{"compound": "K₆CuSi₂O₈", "space_group": "P-1", "system": "S substituting for O (SO) (site 3 of 4), 12.5% S", "method": "DFT (PBEsol)", "cell spin magnetic moment [μ_B]": 1, "maximum atom-resolved spin moment [μ_B]": 0.488}